DFT results

Janus SnSSe (space group P3m1), biaxially strained by +0.75% in the (0001) plane; PBE+D3(BJ); strain perpendicular to the (0001) plane -0.788 %
LiTi3S6 (space group P-3m1), biaxially strained by +1% in the (0001) plane; PBE+D3(BJ); strain perpendicular to the (0001) plane -0.388 %